Computed values

rVV10 predicts that I substituting for Se (3-fold site) in As2SSe2 in C2/m (1 in 12) (remark: doubtful) has a M$_{tot}$ per cell of 0.405 μ_B and a highest spin magnetic moment among all atomic sites of 0.063 μ_B.
B1WC predicts that neutral Cu at an interstitial site in Al$_{6}$GaYN$_{8}$ in P-42m, #111 (32 atoms/cell) (remark: doubtful) has a M$_{tot}$ per cell of 0.000 μ_B and a highest spin magnetic moment among all atomic sites of 0.000 μ_B.
DFT (PBEsol) predicts that B2 CoTi has a M$_{tot}$ per cell of 11.5 μ_B and a highest spin magnetic moment among all atomic sites of 0.768 μ_B.
DFT-LDA predicts that a neutral Y vacancy in YSc4AlN6 in P3m1 (48-atom cell) (remark: doubtful: the moment doesn't fit the electron count, so bands are partly filled on this k-mesh) has a M$_{tot}$ per cell of 0.860 μ_B and a highest spin magnetic moment among all atomic sites of 0.089 μ_B.
optB88-vdW predicts that an Ir substitutional on Al in zincblende aluminum phosphide in F-43m, #216 (site fraction 1/27) (remark: doubtful) has a M$_{tot}$ per cell of 0.247 μ_B and a highest spin magnetic moment among all atomic sites of 0.084 μ_B.
r2SCAN+D3(BJ) gives a neutral I vacancy (site 3 of 4) in I in C2 (24-atom cell) a M$_{tot}$ per cell of 1 μ_B and a highest spin magnetic moment among all atomic sites of 0.124 μ_B.
DFT (PBEsol) predicts that a W substitutional on Na (6-fold site) in Sn$_{3}$AuNa$_{2}$ in P6$_{3}$/mmc, #194 (site fraction 1/8) (remark: doubtful: the moment doesn't fit the electron count, so bands are partly filled on this k-mesh) has a M$_{tot}$ per cell of 0.505 μ_B and a highest spin magnetic moment among all atomic sites of 0.353 μ_B.
r2SCAN+D3(BJ) gives P substituting for Se (site 3 of 7) in Ga5Al3Se7S in P3m1 (3.57% P) a M$_{tot}$ per cell of 1 μ_B and a highest spin magnetic moment among all atomic sites of 0.286 μ_B.